We ran r²SCAN on HfO2 (P21/c) (baddeleyite structure, axes a < b < c, β = 100°, in tension along [010], other stresses relaxed) and found that its transverse strain along [100] at 1% tensile strain is -0.4 %, its transverse strain along [100] at 2.5% tensile strain is -1.1 %, its transverse strain along [100] at 5% tensile strain is -2.2 %, its transverse strain along [100] at 7.5% tensile strain is -3.2 %, its transverse strain along [100] at 8.8% tensile strain is -3.6 % and its transverse strain along [100] at 10% tensile strain is -4.0 %.
We ran r²SCAN on Rh (rhodium metal) (Fm-3m, cubic) (under [110] uniaxial tensile stress) and found that its transverse strain along [001] at 11.2% tensile strain is -5.4 % and its transverse strain along [001] at 12.5% tensile strain is -6.2 %.
When C (Fd-3m) (in compression along [100], other stresses relaxed) is calculated with r²SCAN, the lateral strain normal to both the load axis and [010] at 0.8% axial compression is 0.1 %, the lateral strain normal to both the load axis and [010] at 2% axial compression is 0.2 %, the lateral strain normal to both the load axis and [010] at 4% axial compression is 0.5 %, the lateral strain normal to both the load axis and [010] at 6% axial compression is 0.8 %, the lateral strain normal to both the load axis and [010] at 8% axial compression is 1.2 % and the lateral strain normal to both the load axis and [010] at 10% axial compression is 1.6 %.
When Cu (copper) (Fm-3m, cubic) (under [100] uniaxial tensile stress) is calculated with r²SCAN (remark: past the first instability in r2SCAN), the transverse strain along [010] at 10% tensile strain is -3.2 %, the transverse strain along [010] at 12.5% tensile strain is -3.8 %, the transverse strain along [010] at 15% tensile strain is -4.3 %, the transverse strain along [010] at 17.5% tensile strain is -4.6 %, the transverse strain along [010] at 20% tensile strain is -5.0 % and the transverse strain along [010] at 22.5% tensile strain is -5.3 %.